DFT results

ordered inverse spinel Zn₂SnO₄ (P4₁22, no. 91), Mg substituting for Zn, at the 4a Wyckoff position with 6 O nearest neighbours, average distance 2.13 Å by r2SCAN (remark: this charge state isn't settled) → distance from the Mg atom to its nearest neighbour, O (charge +1) 2.03 Å, displacement of the Mg atom from the lattice site (charge +1) 0.06 Å